Simulation summary

Within DFT (r2SCAN), Y2Co3NiAs4 (P-4m2) is found to have a plasma frequency of 3.76 eV, a rms Fermi velocity of 4.73 ×10⁵ m/s, a resistivity times mean free path of 17.4 ×10⁻¹⁶ Ω m², a lowest plasma frequency of 1.77 eV, a highest plasma frequency of 4.43 eV and a resistivity times mean free path along best axis of 12.6 ×10⁻¹⁶ Ω m².

Ba3Sn2Bi3 (C2/m, monoclinic) was studied in r²SCAN+rVV10, where its plasma frequency equals 2.81 eV, its rms Fermi velocity equals 4.83 ×10⁵ m/s, its resistivity times mean free path equals 33.4 ×10⁻¹⁶ Ω m², its lowest plasma frequency equals 1.92 eV, its highest plasma frequency equals 3.93 eV and its resistivity times mean free path along best axis equals 18.5 ×10⁻¹⁶ Ω m².

Within DFT (r2SCAN), LaYIn4 (F-43m, cubic) is found to have a states at the Fermi level of 0.44 per eV per atom.

KPbPu2Cl8 (P2/m, monoclinic) was studied in r²SCAN+U, where its plasma frequency equals 0.40 eV, its rms Fermi velocity equals 0.75 ×10⁵ m/s, its resistivity times mean free path equals 251 ×10⁻¹⁶ Ω m², its lowest plasma frequency equals 0.05 eV, its highest plasma frequency equals 0.67 eV and its resistivity times mean free path along best axis equals 88.8 ×10⁻¹⁶ Ω m².